First-principles data

At the r²SCAN+rVV10 level, CoFeSe3 (C2/c) shows a volume of 19.1 Å³ per atom. According to r²SCAN, α-AgSbS2 (C2/c) has a formation energy of -0.26 eV per atom. Measurements on AgSbS2 (phase not stated) find a formation enthalpy of -103 kJ/mol (298 K, EMF).